Computed values

Q: What does r2SCAN give for AlHf2O3 (P21/m)?
A: The calculated density is 9.03 g/cm^3, the energy above the convex hull of competing phases is 411 meV per atom, the atomization energy per atom is 6.71 eV atom⁻¹ and the electronic DOS g(EF) is 0.21 per eV per atom.

Q: What does r2SCAN+U give for Na9Fe4Mo5O24(PO4) (R3m)?
A: The calculated density is 3.77 g/cm^3 and the energy above the convex hull of competing phases is 28 meV per atom.